zinc-blende MnN / PBEsol / c44: 12.27 GPa / Voigt-Reuss-Hill Poisson ratio ν_VRH: 0.465 / polycrystalline longitudinal sound velocity: 7.281 km/s / aggregate shear-wave velocity VS: 1.875 km/s / elastic-constant Debye temperature TD: 302.9 K